When Ca2NiPd4Ge3 (space group P-4m2, #115) is calculated with DFT-r2SCAN, the average volume of calcium atoms by Bader partitioning is 13.6 Å3, the average volume of nickel atoms by Bader partitioning is 14.8 Å3, the average volume of palladium atoms by Bader partitioning is 20.9 Å3 and the average volume of germanium atoms by Bader partitioning is 18.4 Å3.

We ran r²SCAN+U on Gd3FeO6 (space group Cmc21, #36) and found that its average volume of gadolinium atoms by Bader partitioning is 14.5 Å3, its average volume of iron atoms by Bader partitioning is 10.2 Å3 and its average volume of oxygen atoms by Bader partitioning is 14.2 Å3.

When Sr2CaWN4 (space group Pmn21, #31) is calculated with DFT-r2SCAN, the average volume of strontium atoms by Bader partitioning is 19.3 Å3, the average volume of calcium atoms by Bader partitioning is 14.3 Å3, the average volume of tungsten atoms by Bader partitioning is 13.2 Å3 and the average volume of nitrogen atoms by Bader partitioning is 20.5 Å3.

We ran r²SCAN+rVV10 on Y3GaTe2 (space group Immm, #71) and found that its average volume of yttrium atoms by Bader partitioning is 17.2 Å3, its average volume of gallium atoms by Bader partitioning is 36.8 Å3 and its average volume of tellurium atoms by Bader partitioning is 39.9 Å3.

We ran DFT-r2SCAN on YPdAg (space group Cmcm, #63) and found that its average volume of yttrium atoms by Bader partitioning is 15.6 Å3, its average volume of palladium atoms by Bader partitioning is 24.6 Å3 and its average volume of silver atoms by Bader partitioning is 21.1 Å3.

When Nd12Re5C15 (space group P-62m, #189) is calculated with DFT-r2SCAN, the average volume of neodymium atoms by Bader partitioning is 19.3 Å3, the average volume of rhenium atoms by Bader partitioning is 21.6 Å3 and the average volume of carbon atoms by Bader partitioning is 14.7 Å3.

When HgNp(PO4)2 (space group C2/m) is calculated with r²SCAN+U, the average volume of mercury atoms by Bader partitioning is 22.8 Å3, the average volume of neptunium atoms by Bader partitioning is 16.7 Å3, the average volume of phosphorus atoms by Bader partitioning is 2.9 Å3 and the average volume of oxygen atoms by Bader partitioning is 16.6 Å3.

We ran r²SCAN+rVV10 on Ba2LuS3Br (space group P4/nmm) and found that its average volume of barium atoms by Bader partitioning is 28.4 Å3, its average volume of lutetium atoms by Bader partitioning is 13.4 Å3, its average volume of sulfur atoms by Bader partitioning is 32.2 Å3 and its average volume of bromine atoms by Bader partitioning is 42.0 Å3.

When Ag2Mg2TeO6 (space group C2/m, #12) is calculated with DFT-r2SCAN, the average volume of silver atoms by Bader partitioning is 23.3 Å3, the average volume of magnesium atoms by Bader partitioning is 4.7 Å3, the average volume of tellurium atoms by Bader partitioning is 8.5 Å3 and the average volume of oxygen atoms by Bader partitioning is 14.5 Å3.

We ran DFT-r2SCAN on Zn2AuInS4 (space group I-42m, #121) and found that its average volume of zinc atoms by Bader partitioning is 13.3 Å3, its average volume of gold atoms by Bader partitioning is 25.4 Å3, its average volume of indium atoms by Bader partitioning is 18.4 Å3 and its average volume of sulfur atoms by Bader partitioning is 25.8 Å3.

When ordered MnHf0.5Ti0.5O3 (space group R3, #146) is calculated with r²SCAN+U, the average volume of manganese atoms by Bader partitioning is 10.2 Å3, the average volume of hafnium atoms by Bader partitioning is 9.9 Å3, the average volume of titanium atoms by Bader partitioning is 6.9 Å3 and the average volume of oxygen atoms by Bader partitioning is 12.7 Å3.

When NiBr3 (space group R-3, #148) is calculated with r²SCAN+U+rVV10, the average volume of nickel atoms by Bader partitioning is 10.3 Å3 and the average volume of bromine atoms by Bader partitioning is 30.2 Å3.

When IrO(Se2O5)(SeO3) (space group Cc) is calculated with r²SCAN+rVV10, the average volume of iridium atoms by Bader partitioning is 11.0 Å3, the average volume of selenium atoms by Bader partitioning is 14.4 Å3 and the average volume of oxygen atoms by Bader partitioning is 13.8 Å3.

When C20H14Br2 (space group P21/c, #14) is calculated with r²SCAN+rVV10, the average volume of carbon atoms by Bader partitioning is 10.1 Å3, the average volume of hydrogen atoms by Bader partitioning is 6.4 Å3 and the average volume of bromine atoms by Bader partitioning is 35.9 Å3.

When Mg2TiRh2 (space group Cmmm, #65) is calculated with DFT-r2SCAN, the average volume of magnesium atoms by Bader partitioning is 10.6 Å3, the average volume of titanium atoms by Bader partitioning is 9.0 Å3 and the average volume of rhodium atoms by Bader partitioning is 27.8 Å3.

When Ca2In5Sn (space group Pbam, #55) is calculated with DFT-r2SCAN, the average volume of calcium atoms by Bader partitioning is 14.5 Å3, the average volume of indium atoms by Bader partitioning is 29.1 Å3 and the average volume of tin atoms by Bader partitioning is 32.8 Å3.